Simulation summary

DD-PBE0 gives oxygen vacancy (V_O) in amorphous InGaZnO<sub>4</sub> quenched at 3 K/ps (E<sub>F</sub> at CBM, ½O<sub>2</sub> as reference state, 168-atom structure no. 5) (remark: a learned potential made the glass; not checked against measurements) a ΔE<sub>f</sub>(min) + ΔE<sub>m</sub>(long-range) for charge state +2 of 4.57 eV.